Simulation summary

| crystal | symmetry | functional | volume [Å³/atom] |
|---|---|---|---|
| HgCdI4 | P-1, triclinic | r²SCAN | 40.1 |